First-principles data

r²SCAN run on ZnO(0001) contacted by TiPdGe finished: interface energy = -1.36 J/m²
r²SCAN run on SiGe(001) contacted by ScNiGa2 finished: interface energy = 0.90 J/m²
r²SCAN run on Si(110) contacted by TaSi2, with O segregation finished: interface energy = 0.65 J/m²
r²SCAN run on Si(001) contacted by Ni2Si, with Al segregation finished: interface energy = 1.14 J/m²